Relaxed structures from a DFT study of Si on Ga's site at the P core of the Lomer edge dislocation in GaP (F-43m)

They can include metastable forms and reference structures, such as a clean host or a free molecule. Learned potentials proposed many of the starting structures, and made any amorphous part.

The defect in the dipole's cell (Ga279P280Si, charge +1), relaxed in r2SCAN:
560
Lattice="19.1433 -19.3605 -1.9294 19.1434 19.3605 1.9258 0 0 15.4207" pbc="T T T"
Ga 19.167 -17.304 -0.002
P 17.359 -15.87 -0.002
P 21.18 -15.922 -0.002
Ga 19.657 -11.773 -0.002
Ga 23.493 -11.807 -0.002
Ga 15.91 -11.668 -0.001
Ga 12.146 -11.499 -0.001
P 25.492 -10.458 -0.002
P 21.593 -10.389 -0.002
P 14.078 -10.261 -0.001
P 17.821 -10.337 -0.001
P 10.209 -10.249 -0.001
Ga 8.295 -6.41 -0.001
Ga 12.118 -6.41 -0.001
Ga 15.869 -6.311 -0.001
Ga 19.588 -6.223 -0.002
Ga 23.446 -6.21 -0.003
Ga 27.377 -6.13 -0.002
Ga 31.327 -6.131 -0.002
P 10.207 -5.157 -0.001
P 6.458 -5.023 0
P 13.955 -5.024 -0.001
P 17.655 -4.842 -0.002
P 21.465 -4.829 -0.002
P 25.353 -4.77 -0.002
P 33.349 -4.774 -0.003
P 29.351 -4.657 -0.003
Ga 8.996 -1.191 -0.001
Ga 11.416 -1.191 -0.001
Ga 5.324 -0.792 0
Ga 15.086 -0.792 -0.001
Ga 1.47 -0.716 0
Ga 18.938 -0.717 -0.001
Ga 22.811 -0.68 -0.003
Ga 35.873 -0.674 -0.004
Ga 26.742 -0.57 0.016
Ga 31.927 -0.584 0.003
P 18.785 -18.649 1.926
Ga 21.397 -14.555 1.926
Ga 17.585 -14.509 1.927
P 23.406 -13.204 1.925
P 19.543 -13.141 1.926
P 15.839 -12.993 1.927
Ga 10.207 -8.957 1.928
Ga 14.067 -8.966 1.927
Ga 17.822 -8.997 1.927
Ga 21.597 -9 1.926
Ga 25.483 -9.028 1.925
P 8.273 -7.702 1.927
P 12.142 -7.702 1.926
P 15.946 -7.627 1.927
P 19.689 -7.591 1.926
P 23.53 -7.613 1.925
P 27.417 -7.565 1.925
Ga 10.206 -3.879 1.928
Ga 6.577 -3.714 1.927
Ga 13.835 -3.715 1.926
Ga 17.459 -3.485 1.926
Ga 21.275 -3.457 1.926
Ga 25.21 -3.378 1.925
Ga 33.488 -3.38 1.925
Ga 29.356 -3.234 1.925
P 8.451 -2.427 1.928
P 11.962 -2.427 1.928
P 4.918 -2.128 1.928
P 15.493 -2.128 1.927
P 19.279 -2.066 1.926
P 23.135 -2.035 1.926
P 35.559 -2.035 1.925
P 27.144 -1.927 1.925
P 31.55 -1.934 1.925
Ga 7.858 1.83 1.927
Ga 12.557 1.831 1.926
Ga 3.884 2.011 1.928
Ga 16.536 2.011 1.926
Ga 20.406 2.054 1.926
Ga 24.189 2.091 1.927
Ga 34.525 2.115 1.924
Si 27.761 2.6 1.924
Ga 31.022 2.57 1.925
P 10.209 2.983 1.926
P 5.988 3.329 1.927
P 14.431 3.328 1.926
P 18.389 3.436 1.926
P 22.226 3.487 1.926
P 25.839 3.717 1.925
P 32.946 3.781 1.925
P 29.334 4.105 1.925
Ga 8.269 7.413 1.927
Ga 12.148 7.412 1.927
Ga 16.068 7.551 1.926
Ga 19.905 7.584 1.926
Ga 23.655 7.689 1.925
Ga 27.414 7.869 1.925
P 10.208 8.88 1.927
P 14.068 8.901 1.927
P 17.969 8.967 1.926
P 21.742 9.018 1.926
P 25.48 9.103 1.925
Ga 16.113 13.148 1.927
Ga 19.969 13.136 1.926
Ga 23.687 13.052 1.926
P 18.092 14.531 1.926
P 21.901 14.52 1.926
Ga 26.743 -0.571 3.834
Ga 31.926 -0.586 3.847
P 28.215 1.333 3.8
P 30.466 1.303 3.842
P 23.736 6.346 3.841
P 31.282 6.562 3.843
Ga 19.172 -17.304 3.854
P 17.367 -15.87 3.854
P 21.184 -15.922 3.853
Ga 19.657 -11.773 3.854
Ga 23.492 -11.808 3.853
Ga 15.909 -11.669 3.856
Ga 12.141 -11.511 3.852
P 25.492 -10.458 3.853
P 21.593 -10.389 3.853
P 10.208 -10.254 3.853
P 14.073 -10.267 3.85
P 17.82 -10.338 3.854
Ga 8.295 -6.412 3.856
Ga 12.119 -6.412 3.855
Ga 15.868 -6.31 3.854
Ga 19.588 -6.223 3.854
Ga 23.446 -6.211 3.853
Ga 27.377 -6.13 3.853
Ga 31.327 -6.131 3.852
P 10.207 -5.16 3.855
P 6.46 -5.023 3.855
P 13.953 -5.023 3.854
P 17.654 -4.841 3.854
P 21.465 -4.829 3.854
P 25.353 -4.77 3.853
P 33.349 -4.774 3.853
P 29.351 -4.657 3.854
Ga 8.996 -1.187 3.855
Ga 11.417 -1.188 3.855
Ga 5.325 -0.79 3.855
Ga 15.085 -0.79 3.854
Ga 1.47 -0.715 3.856
Ga 18.937 -0.717 3.853
Ga 22.811 -0.679 3.854
Ga 35.872 -0.673 3.853
P 7.425 0.516 3.855
P 12.987 0.516 3.855
P 3.518 0.665 3.856
P 16.893 0.665 3.854
P 20.766 0.71 3.855
P 24.644 0.781 3.861
P 34.039 0.785 3.853
Ga 10.208 4.448 3.854
Ga 6.151 4.712 3.855
Ga 14.265 4.711 3.854
Ga 18.165 4.803 3.853
Ga 21.977 4.845 3.856
Ga 25.682 5.087 3.869
Ga 33.051 5.095 3.86
Ga 29.343 5.374 3.876
P 8.248 5.968 3.854
P 12.169 5.967 3.854
P 16.156 6.154 3.853
P 20.021 6.214 3.853
P 27.42 6.58 3.851
Ga 10.208 10.323 3.854
Ga 14.077 10.331 3.854
Ga 17.963 10.358 3.854
Ga 21.738 10.361 3.853
Ga 25.49 10.398 3.854
P 16.031 11.744 3.854
P 23.611 11.736 3.853
P 12.142 11.794 3.854
P 19.871 11.766 3.853
Ga 18.278 15.906 3.854
Ga 22.095 15.877 3.854
P 20.274 17.295 3.854
P 18.791 -18.649 5.781
Ga 21.398 -14.554 5.781
Ga 17.587 -14.508 5.782
P 23.406 -13.203 5.781
P 19.545 -13.14 5.781
P 15.838 -12.996 5.782
Ga 10.207 -8.961 5.783
Ga 14.065 -8.97 5.779
Ga 17.822 -8.998 5.781
Ga 21.597 -8.999 5.781
Ga 25.483 -9.027 5.781
P 8.273 -7.705 5.782
P 12.141 -7.704 5.782
P 15.944 -7.629 5.78
P 19.688 -7.592 5.781
P 23.53 -7.613 5.781
P 27.417 -7.564 5.781
Ga 10.206 -3.88 5.782
Ga 6.577 -3.715 5.783
Ga 13.835 -3.716 5.782
Ga 17.459 -3.485 5.781
Ga 21.278 -3.455 5.781
Ga 25.221 -3.365 5.774
Ga 33.486 -3.376 5.779
Ga 29.358 -3.222 5.777
P 8.45 -2.428 5.782
P 11.963 -2.428 5.782
P 4.918 -2.129 5.783
P 15.494 -2.128 5.781
P 19.28 -2.066 5.781
P 23.139 -2.033 5.782
P 35.561 -2.034 5.78
P 27.155 -1.905 5.768
P 31.553 -1.925 5.779
Ga 7.859 1.831 5.783
Ga 12.552 1.831 5.783
Ga 3.887 2.011 5.783
Ga 16.524 2.01 5.782
Ga 20.379 2.055 5.784
Ga 24.158 2.114 5.791
Ga 34.533 2.116 5.783
Ga 27.691 2.595 5.789
Ga 31.004 2.575 5.786
P 10.207 2.983 5.783
P 5.989 3.329 5.783
P 14.423 3.328 5.782
P 18.37 3.438 5.782
P 22.185 3.488 5.784
P 25.744 3.768 5.789
P 32.946 3.768 5.781
P 29.354 4.12 5.79
Ga 8.268 7.413 5.782
Ga 12.147 7.412 5.782
Ga 16.067 7.551 5.781
Ga 19.904 7.584 5.78
Ga 23.658 7.68 5.775
Ga 27.412 7.862 5.788
P 10.208 8.88 5.782
P 14.068 8.901 5.782
P 17.968 8.967 5.781
P 21.745 9.013 5.776
P 25.48 9.099 5.779
Ga 16.113 13.148 5.782
Ga 19.969 13.136 5.781
Ga 23.688 13.052 5.781
P 18.092 14.531 5.781
P 21.901 14.52 5.781
Ga 19.174 -17.303 7.709
P 17.369 -15.869 7.709
P 21.186 -15.921 7.708
Ga 19.657 -11.772 7.709
Ga 23.493 -11.807 7.709
Ga 15.909 -11.67 7.709
Ga 12.147 -11.502 7.709
P 25.492 -10.457 7.709
P 21.594 -10.388 7.709
P 10.207 -10.255 7.71
P 14.078 -10.261 7.709
P 17.82 -10.338 7.709
Ga 8.295 -6.413 7.71
Ga 12.118 -6.412 7.709
Ga 15.867 -6.314 7.709
Ga 19.589 -6.223 7.708
Ga 23.449 -6.206 7.706
Ga 27.379 -6.126 7.707
Ga 31.326 -6.127 7.707
P 10.206 -5.159 7.71
P 6.459 -5.025 7.71
P 13.955 -5.025 7.709
P 17.653 -4.844 7.708
P 21.466 -4.828 7.708
P 25.357 -4.763 7.704
P 33.349 -4.771 7.707
P 29.351 -4.652 7.706
Ga 8.996 -1.191 7.71
Ga 11.416 -1.191 7.71
Ga 5.326 -0.792 7.71
Ga 15.085 -0.792 7.709
Ga 1.473 -0.716 7.711
Ga 18.937 -0.718 7.709
Ga 22.819 -0.673 7.71
Ga 35.879 -0.672 7.708
Ga 26.771 -0.576 7.709
Ga 31.931 -0.578 7.708
P 7.426 0.513 7.71
P 12.986 0.514 7.709
P 3.521 0.665 7.711
P 16.891 0.665 7.709
P 20.764 0.71 7.71
P 24.649 0.782 7.712
P 34.05 0.784 7.708
P 28.233 1.288 7.697
P 30.473 1.29 7.706
Ga 10.207 4.45 7.71
Ga 6.152 4.713 7.71
Ga 14.261 4.712 7.71
Ga 18.157 4.805 7.71
Ga 21.968 4.852 7.711
Ga 25.654 5.098 7.717
Ga 33.046 5.093 7.71
Ga 29.351 5.374 7.718
P 8.247 5.969 7.71
P 12.167 5.968 7.71
P 16.15 6.156 7.709
P 20.012 6.218 7.709
P 23.717 6.363 7.709
P 27.416 6.571 7.71
P 31.285 6.571 7.708
Ga 10.208 10.324 7.71
Ga 14.076 10.332 7.709
Ga 17.963 10.358 7.708
Ga 21.738 10.359 7.705
Ga 25.489 10.394 7.709
P 16.03 11.745 7.709
P 23.611 11.734 7.707
P 12.142 11.796 7.71
P 19.871 11.765 7.707
Ga 18.278 15.905 7.709
Ga 22.095 15.877 7.709
P 20.275 17.295 7.709
P 18.791 -18.649 9.636
Ga 21.398 -14.555 9.636
Ga 17.587 -14.508 9.636
P 23.407 -13.203 9.636
P 19.545 -13.141 9.636
P 15.838 -12.996 9.637
Ga 10.208 -8.961 9.636
Ga 14.065 -8.97 9.639
Ga 17.823 -8.997 9.636
Ga 21.599 -8.996 9.636
Ga 25.484 -9.025 9.636
P 8.273 -7.705 9.638
P 12.141 -7.704 9.637
P 15.944 -7.629 9.639
P 19.689 -7.591 9.636
P 23.532 -7.608 9.636
P 27.418 -7.56 9.636
Ga 10.207 -3.879 9.638
Ga 6.577 -3.716 9.636
Ga 13.836 -3.716 9.636
Ga 17.459 -3.486 9.636
Ga 21.278 -3.454 9.636
Ga 25.218 -3.372 9.636
Ga 33.486 -3.375 9.635
Ga 29.356 -3.224 9.636
P 8.45 -2.428 9.638
P 11.963 -2.428 9.638
P 4.919 -2.129 9.638
P 15.493 -2.128 9.637
P 19.279 -2.067 9.636
P 23.139 -2.034 9.636
P 35.562 -2.035 9.635
P 27.15 -1.925 9.636
P 31.555 -1.927 9.635
Ga 7.86 1.831 9.637
Ga 12.551 1.831 9.636
Ga 3.888 2.011 9.638
Ga 16.523 2.011 9.636
Ga 20.379 2.057 9.636
Ga 24.163 2.118 9.636
Ga 34.535 2.118 9.635
Ga 27.699 2.573 9.635
Ga 31.005 2.572 9.635
P 10.206 2.984 9.637
P 5.99 3.329 9.637
P 14.422 3.329 9.637
P 18.369 3.438 9.637
P 22.186 3.489 9.636
P 25.754 3.764 9.636
P 32.947 3.768 9.635
P 29.351 4.114 9.635
Ga 8.268 7.414 9.638
Ga 12.146 7.413 9.638
Ga 16.064 7.553 9.637
Ga 19.9 7.587 9.637
Ga 23.646 7.693 9.636
Ga 27.411 7.859 9.636
P 10.207 8.882 9.638
P 14.066 8.902 9.637
P 17.964 8.97 9.637
P 21.736 9.023 9.636
P 25.478 9.099 9.636
Ga 23.687 13.049 9.636
Ga 16.113 13.149 9.636
Ga 19.97 13.133 9.636
P 18.093 14.529 9.636
P 21.901 14.518 9.636
Ga 19.172 -17.304 11.564
P 17.367 -15.87 11.563
P 21.184 -15.922 11.563
Ga 19.657 -11.772 11.563
Ga 23.493 -11.807 11.563
Ga 15.91 -11.669 11.562
Ga 12.141 -11.51 11.567
P 25.492 -10.457 11.563
P 21.593 -10.388 11.563
P 10.208 -10.254 11.566
P 14.073 -10.267 11.568
P 17.821 -10.337 11.564
Ga 8.295 -6.412 11.564
Ga 12.119 -6.412 11.564
Ga 15.869 -6.31 11.564
Ga 19.589 -6.223 11.564
Ga 23.45 -6.205 11.566
Ga 27.379 -6.125 11.565
Ga 31.325 -6.127 11.564
P 10.207 -5.16 11.564
P 6.46 -5.023 11.565
P 13.954 -5.023 11.565
P 17.655 -4.841 11.564
P 21.466 -4.828 11.564
P 25.357 -4.763 11.568
P 33.349 -4.771 11.564
P 29.351 -4.651 11.566
Ga 8.996 -1.187 11.564
Ga 11.416 -1.188 11.564
Ga 5.327 -0.79 11.565
Ga 15.083 -0.791 11.564
Ga 1.474 -0.715 11.566
Ga 18.936 -0.717 11.563
Ga 22.819 -0.673 11.562
Ga 35.879 -0.672 11.561
Ga 26.771 -0.577 11.562
Ga 31.931 -0.578 11.562
P 7.426 0.517 11.565
P 12.985 0.517 11.564
P 3.521 0.665 11.566
P 16.89 0.665 11.564
P 20.763 0.71 11.562
P 24.649 0.782 11.561
P 34.05 0.784 11.561
P 28.232 1.287 11.574
P 30.473 1.29 11.564
Ga 10.207 4.448 11.565
Ga 6.152 4.712 11.565
Ga 14.261 4.711 11.565
Ga 18.157 4.805 11.564
Ga 21.968 4.852 11.561
Ga 25.654 5.098 11.554
Ga 33.046 5.093 11.56
Ga 29.351 5.374 11.552
P 8.247 5.968 11.565
P 12.166 5.968 11.565
P 16.15 6.156 11.565
P 20.012 6.218 11.564
P 23.717 6.363 11.563
P 27.416 6.571 11.562
P 31.286 6.571 11.562
Ga 10.208 10.326 11.565
Ga 14.075 10.334 11.565
Ga 17.962 10.359 11.565
Ga 21.738 10.359 11.567
Ga 25.489 10.394 11.563
P 16.03 11.746 11.565
P 23.611 11.734 11.565
P 12.141 11.798 11.565
P 19.871 11.765 11.566
Ga 18.279 15.905 11.564
Ga 22.096 15.876 11.564
P 20.276 17.295 11.564
P 18.785 -18.649 13.491
Ga 21.397 -14.555 13.491
Ga 17.585 -14.509 13.491
P 23.406 -13.203 13.491
P 19.543 -13.141 13.491
P 15.839 -12.993 13.491
Ga 10.207 -8.957 13.491
Ga 14.067 -8.966 13.492
Ga 17.822 -8.997 13.491
Ga 21.597 -8.999 13.491
Ga 25.484 -9.027 13.491
P 8.273 -7.702 13.493
P 12.142 -7.702 13.492
P 15.946 -7.626 13.492
P 19.689 -7.591 13.491
P 23.53 -7.613 13.491
P 27.417 -7.564 13.49
Ga 10.207 -3.879 13.491
Ga 6.577 -3.714 13.493
Ga 13.836 -3.715 13.492
Ga 17.46 -3.484 13.492
Ga 21.278 -3.455 13.491
Ga 25.221 -3.365 13.497
Ga 33.486 -3.375 13.492
Ga 29.358 -3.221 13.495
P 8.45 -2.427 13.491
P 11.963 -2.427 13.491
P 4.918 -2.128 13.493
P 15.494 -2.128 13.491
P 19.28 -2.065 13.492
P 23.138 -2.033 13.49
P 35.56 -2.034 13.49
P 27.155 -1.904 13.504
P 31.553 -1.924 13.492
Ga 7.859 1.83 13.493
Ga 12.552 1.831 13.493
Ga 3.887 2.011 13.493
Ga 16.524 2.01 13.491
Ga 20.379 2.054 13.488
Ga 24.158 2.114 13.482
Ga 34.533 2.116 13.486
Ga 27.691 2.596 13.48
Ga 31.004 2.575 13.485
P 10.207 2.983 13.493
P 5.99 3.329 13.493
P 14.423 3.328 13.492
P 18.37 3.437 13.491
P 22.185 3.488 13.488
P 25.744 3.768 13.483
P 32.946 3.768 13.489
P 29.354 4.12 13.481
Ga 8.269 7.414 13.493
Ga 12.147 7.413 13.493
Ga 16.067 7.552 13.492
Ga 19.904 7.584 13.492
Ga 23.658 7.68 13.496
Ga 27.412 7.862 13.483
P 10.208 8.881 13.492
P 14.068 8.902 13.492
P 17.968 8.968 13.493
P 21.745 9.014 13.496
P 25.48 9.099 13.492
Ga 16.112 13.15 13.493
Ga 19.969 13.137 13.492
Ga 23.688 13.052 13.491
P 18.092 14.531 13.492
P 21.901 14.52 13.492
P 7.425 0.513 15.42
P 12.987 0.513 15.419
P 3.518 0.665 15.421
P 16.893 0.665 15.418
P 20.766 0.71 15.417
P 24.643 0.781 15.412
P 34.041 0.785 15.416
P 30.466 1.303 15.429
Ga 10.208 4.449 15.42
Ga 6.151 4.712 15.42
Ga 14.265 4.711 15.42
Ga 18.165 4.803 15.42
Ga 21.977 4.845 15.417
Ga 25.682 5.086 15.404
Ga 33.051 5.095 15.41
Ga 29.342 5.375 15.393
P 8.247 5.968 15.42
P 12.169 5.968 15.42
P 16.156 6.155 15.42
P 20.021 6.214 15.42
P 23.736 6.346 15.431
P 27.419 6.58 15.42
P 31.281 6.562 15.428
Ga 10.208 10.324 15.42
Ga 14.077 10.332 15.42
Ga 17.963 10.358 15.42
Ga 21.738 10.361 15.419
Ga 25.49 10.398 15.418
P 16.03 11.745 15.42
P 23.611 11.736 15.419
P 12.142 11.796 15.42
P 19.871 11.766 15.42
Ga 18.278 15.906 15.42
Ga 22.095 15.877 15.419
P 20.275 17.295 15.419
P 28.216 1.333 15.469
